An O atom (bonded to 1 In and 3 Zn; 3.35 Å from the defect) at an O vacancy holding two H (charge +2; as one H on metal and a hydroxyl; the missing O was bonded to 2 In and 1 Zn; nearest metals In at 2.1 Å, In at 2.1 Å, Zn at 2.6 Å, Zn at 3.6 Å and Zn at 3.6 Å) in reduced-density amorphous InGaZnO4 (ρ = 5.53 g cm⁻³) was studied in r²SCAN (remark: such values missed their lab check; a learned potential made the glass; the sign means little, as η is near 1), where its ¹⁷O quadrupolar coupling constant C_Q equals 2.77 MHz and its asymmetry ηQ of the quadrupole coupling tensor equals 0.98.